crystal; symmetry; system; theory; remark; result
Sn2GeCl8; P21/c; -; DFT-HSE06; -; calculated bandgap energy 2.4 eV
Pt5Co; -; thin (110)-oriented layer, about 8 Å thick ({100} on the underlying cubic axes), with Fe for the outermost Co; DFT-HSE06; doubtful; work function Φ 5.3 eV
Ru3Mo2W; P-6m2; neutral vacant Mo site, 54-atom cell; DFT-PBEsol; -; DOS near EF (about ±0.4 eV) 0.952 states/eV per atom
ZnCd2Mg2S5(1 0 0) surface; Imm2; 6.0 Å film; HSE12s+SOC; doubtful: it includes the strain energy of another functional's geometry; E_surf 0.5 J m-2
hcp Hf(0001) surface; -; 7.5 Å film; DFT-r2SCAN; -; E_surf 2.0 J m-2
Al5Pd4Co; P4/mmm; -; HISS; -; magnetization M 0.2 Bohr magnetons per atom
YNa2KCl6; R3; -; HSEsol; -; calculated bandgap energy 6.7 eV
HgPdLa; P31m; Co atom occupying a Pd lattice site (next to 6 Hg and 3 La), 1 in 9; DFT-PBEsol; -; ΔE_sub 1.7 eV
GaAl4InP3Sb3; Pm; -; PET-MAD-S 1.6 (machine-learned potential); -; K0 61 GPa
AuCuRb2I4Br2; Fmmm; -; DFT-HSE06; -; ΔHf -0.9 eV per atom
Ga2Ir4Sr4SiGe; I4mm; -; SCAN; doubtful: it includes the strain energy of another functional's geometry; ΔHf -0.7 eV per atom
In3Hf10Sb3; P-62m; Sn atom occupying an In lattice site, 1 in 6; DFT-r2SCAN; -; "unit cell dimension a 8.402 Å; c 5.692 Å; ⟨d⟩ from the doped site to its 11 NNs 3.054 Å; relative change in volume per atom -0.034 %"
Bi2RuNaO6(0 0 1) surface; P21/c; 8.0 Å film; DFT-r2SCAN; not the ground state; ionization potential (IP) 4.6 eV
Co3Rh2; I4/mmm; -; WC; -; magnetization M 1.0 Bohr magnetons per atom
CrAgP2S6; P2/c; Cd atom occupying an Ag lattice site, 1 in 4; r2SCAN+rVV10; not the ground state; "net spin magnetisation per cell 11 μ_B; max. atomic spin moment ms 2.735 μ_B"
Ti3CN2(0 1 0) surface; Cmcm; 12.7 Å film; DFT (LDA); doubtful: it includes the strain energy of another functional's geometry; E_surf 2.0 J m-2
Al3Ni2CoZr2Hf; Amm2; -; DFT-r2SCAN; -; calculated bandgap energy 0.0 eV
NiY2Si2(0 1 0) surface; C2/m; 8.3 Å film; vdW-DF3-opt2; -; calculated bandgap energy 0.0 eV
ScSbSe2Te; -; neutral vacant Te site (next to 3 Sb) in a sheet, 30-atom cell; DFT (LDA); -; "calculated width of the largest electronic gap close to EF 0.385 eV; calculated energy separation between the highest filled and lowest empty states 0.385 eV"
SnRhZrLi(1 1 0) surface; F-43m; 9.0 Å film; N12; -; work function Φ 2.8 eV
SrSi2; P-3m1; -; DFT-HSE06; -; DOS near EF (about ±0.4 eV) 0.140 states/eV per atom
HfGeO4; C2/c; neutral native O interstitial, 24-atom cell; DFT-r2SCAN; -; largest host-atom relaxation distance 0.880 Å
Sb6S2Se2Te5; P-1; neutral Sb-on-Se antisite, 30-atom cell, from the pure elements; r2SCAN+D3(BJ); doubtful: it includes the strain energy of another functional's geometry; energy of formation 1.0 eV
Cu2Sr3Ge3(0 1 0) surface; Cmcm; 11.4 Å film; DFT-HSE06; doubtful: it includes the strain energy of another functional's geometry; E_surf 0.8 J m-2
GaIn2As3; Pm; neutral vacant In site (site 2 of 4), 24-atom cell; r2SCAN+SOC; -; "calculated width of the largest electronic gap close to EF 0.214 eV; calculated energy separation between the highest filled and lowest empty states 0.000 eV"
Ca2MgO3; Immm; (100) surface, 9.7 Å film; DFT-HSE06; -; E_surf 1.7 J m-2
Cd2RbKF6; Fm-3m; -; DFT-PBEsol; doubtful: the cell and its end members may not have kept one structure; alloy formation enthalpy from the Pm-3m parent compounds RbCdF3 and KCdF3 0.221 meV atom⁻¹
AlH3; Cmcm; Ge atom occupying an Al lattice site (site 1 of 2), 1 in 18; DFT-r2SCAN; -; "unit cell dimension a 6.489 Å; b 11.17 Å; c 6.603 Å; ⟨d⟩ from the doped site to its 6 NNs 1.725 Å; relative change in volume per atom 2.252 %"
RbLi2BiCl6; R-3; -; DFT-PBEsol; -; me* 0.96 m₀
TaRu2In; P4/mmm; (110) surface, 4.5 Å film; r2SCAN+rVV10; -; E_surf 2.4 J m-2
NiPt2Pd3Ge3; Pm; Ir atom occupying a Pt lattice site (4-fold site), 1 in 8; DFT-r2SCAN; -; DOS near EF (about ±0.4 eV) 0.289 states/eV per atom
Al2Ga5N5As2; Cm; -; DFT-r2SCAN; -; ΔHf -0.6 eV per atom